Compound; Case; Method; Remark; Result
MoO2Br2(ads) → MoOBr2(ads) + O(ads) on Mo(110) at an O precoverage of 10.7 nm⁻²; 1.12 nm² cell; rev-vdW-DF2; "this method missed its lab check on clean surfaces' barriers; the layer has a lower arrangement that the search missed; the saddle has no imaginary mode on a rigid slab; the layer rearranges into a higher form than its reference, and a lower one may exist; an earlier saddle may be higher"; "E_TS − E(gas-phase reactant) -2.31 eV; transition-state energy relative to that on the clean surface, both referenced to the gas phase 2.77 eV"
reaction Ru(EtCp)(dmpd)* → Ru(cyclo[C(CHCH3)CHCHCHCH])(dmpd)* + H* on Ru(0001) precovered with 1.3 dmpd per nm²; 1.59 nm² cell, dmpd: 2,4-dimethylpentadienyl; rev-vdW-DF2; "this method missed its lab check on clean surfaces' barriers; any barrier to entering the layer is left out"; E_TS − E(gas-phase reactant) -0.64 eV
reaction Rh(acac)(cod)* → Rh(cod)* + acac* on Rh(111) precovered with 10.2 H per nm²; 1.57 nm² cell, acac: acetylacetonate, cod: 1,5-cyclooctadiene; RPBE//rev-vdW-DF2; "any barrier to entering the layer is left out; DFT didn't follow the whole path"; E_TS − E(gas-phase reactant) 1.26 eV